We ran PBE0 on Cd2Sn4S3Se3 [P2/m] (on the lattice of Pb2Sn4S3Se3) and found that its calculated electronic band gap is 1.2 eV.
We ran PET-OMat-S (machine-learned potential) on BGaP2 [#156] ((0001) in-plane biaxial strain of -1.6%) (remark: without LO-TO splitting) and found that its highest-frequency Γ mode without LO–TO splitting is 683 cm^-1.
When GeNbO8SiY [#119] is calculated with LDA (remark: without LO-TO splitting), the highest-frequency Γ mode without LO–TO splitting is 1045 cm^-1.
When LuSiGeNbO8 [I-4m2] (at 8 GPa) is calculated with HSE06+D3(BJ)-ATM, the calculated electronic band gap is 4.6 eV.
We ran r2SCAN on Sr4CuCoN4 [C2/m] (-0.5% biaxial strain in the (001) plane) and found that its energy relative to the unstrained structure is 0.485 meV atom⁻¹ and its mean biaxial stress (tension positive) is -0.727 GPa.
When GaAl2B3N6 [Amm2] is calculated with PBE+D3(BJ), the me* is 0.48 m_e.
We ran RPBE on BaCdPF [P4/nmm] and found that its calculated Eg^dir is 1.217 eV.
We ran r2SCAN on Bi2PbSi [#156] (remark: doubtful: it includes the strain energy of another functional's geometry) and found that its heat of formation is 0.4 eV/atom.
When BiS3Sb [#12] is calculated with LDA (remark: doubtful: the gap is so narrow that the bands may be crossed or inverted), the calculated Eg^dir is 0.159 eV.
We ran r2SCAN+D3(BJ) on antifluorite lithium selenide and found that its bulk modulus K is 37 GPa.
When InNdSr2 [#225] is calculated with PBE, the lattice parameter along the a axis is 8.467 Å, the crystal density is 4.753 g/cm³ and the average nearest-neighbour interatomic distance is 3.666 Å.
We ran PBEsol on C2Ge2Si3Zr [#156] (5 GPa) and found that its D(E) averaged from about 0.2 eV below to about 0.2 eV above EF is 0.319 states/eV per atom.
When tellurium-I ((0001)-plane biaxial strain: -2.4%, cell clamped out of plane) is calculated with PET-OMat-S+D3(BJ) (machine-learned potential), the lowest zone-center optical phonon frequency (negative if imaginary) is 81.24 cm^-1.
When MoS4Ta [#6] is calculated with PBE+D3(BJ), the lattice parameter along the a axis is 5.614 Å, the unit-cell edge length b is 3.234 Å, the unit-cell parameter c is 6.164 Å, the crystal density is 6.314 g/cm³, the average nearest-neighbour interatomic distance is 2.421 Å and the cell angle beta (conventional cell) is 107.8 deg.
We ran vdW-DF-cx on Rb2AgMnF6 [Fm-3m] (+1.6% uniaxial strain along [111]) and found that its magnetic moment per atom is 0.4 Bohr magnetons per atom.
We ran LDA on PtInTl [F-43m] (on the lattice of PtInAl) and found that its D(E) averaged from about 0.2 eV below to about 0.2 eV above EF is 0.335 states/eV per atom and its avg. Fermi velocity vF is 12.31 10⁵ m/s.
We ran r2SCAN+D3(BJ)-ATM on a sheet of SSeSn (in-plane strain: +3%, biaxial) and found that its calculated Eg^dir is 1.446 eV.
We ran PBE on Sr2ZrTiO6 [P4/mmm] and found that its volume is 13 Å3/atom.
We ran PBE on 3C-silicon carbide [#216] and found that its lattice parameter along the a axis is 4.379 Å, its crystal density is 3.171 g/cm³ and its average nearest-neighbour interatomic distance is 1.896 Å. Measurements on it find a = 4.35 Å (fcc) and a density of 3.22 g/cm³ (3C, 300 K).
We ran PBEsol on a sheet of titanium ditelluride (TiTe2) and found that its D(E) averaged from about 0.2 eV below to about 0.2 eV above EF is 0.491 states/eV per atom and its average in-plane Young's modulus of the sheet is 40.58 N/m.
We ran PBE on Li2O6SnW [#146] and found that its crystal density is 6.365 g/cm³, its average nearest-neighbour interatomic distance is 1.959 Å, its lattice parameter along the a axis is 5.191 Å, its unit-cell parameter c is 13.83 Å and its average distance from the Sn site to its 6 nearest neighbors is 2.084 Å.
We ran SevenNet-l3i5 (machine-learned potential) on FeIr2Ni [#187] (remark: without LO-TO splitting) and found that its highest-frequency Γ mode without LO–TO splitting is 401 cm^-1.
When AgCuPdSn [#216] is calculated with PET-OMat-S (machine-learned potential) (remark: without LO-TO splitting), the highest-frequency Γ mode without LO–TO splitting is 153 cm^-1.
When GeN4Si2 [#11] is calculated with HSE06, the calculated Eg^dir is 5.361 eV.